Calculated properties

Crystal, Symmetry, Functional, Remark, net spin moment [μB/atom]
HoYO3, No. 155, optB86b-vdW, 4f moments left out, 0.00
HgZn2Cl6, No. 21, r²SCAN+rVV10, -, 0.00
NaTl3V2O6F2, No. 164, r²SCAN+rVV10, -, 0.00
AgIn2AsTe2, I-4m2, r²SCAN+rVV10, -, 0.00
Ta2O2N, No. 164, r²SCAN+rVV10, -, 0.00
Y2FeSnO7, No. 12, r²SCAN+U, -, 0.36
Sr2Y2Fe4O11, No. 6, r2SCAN meta-GGA, -, 0.00
Li3Sc3Ni2Sn3, No. 156, r2SCAN meta-GGA, -, 0.00
LiThFeH5, No. 20, r2SCAN meta-GGA, -, 0.00
Li4CrN3, Ibca, r2SCAN meta-GGA, -, 0.12
orpiment (diarsenic trisulfide), No. 14, r²SCAN+D4, -, 0.00
TlHgOF, No. 11, r²SCAN+rVV10, -, 0.00
Zr4Rh, I4/m, r2SCAN meta-GGA, -, 0.00
Ac6PtI10, No. 2, r²SCAN+rVV10, -, 0.00
SrFe2O6, P-31m, GGA-PBE, -, 0.00
RbLa2Br5, No. 140, r²SCAN+rVV10, -, 0.00
Co2TeSe, P-6m2, r²SCAN+rVV10, the magnetic order is undecided, 0.00
CrCoB2, No. 38, GGA-PBEsol, -, 0.00
Li3Mo2N4, No. 166, r2SCAN meta-GGA, -, 0.00
Ag2S (silver(I) sulfide), No. 19, r²SCANh, -, 0.00
BaGdCo2O5, No. 123, r2SCAN meta-GGA, -, 0.00
Cu2MnFeS4, I-4, r2SCAN meta-GGA, -, 0.12
Pb2Fe3O6Br, P-1, r²SCAN+U, -, 0.00
KTa(BO3)2, No. 167, r2SCAN meta-GGA, -, 0.00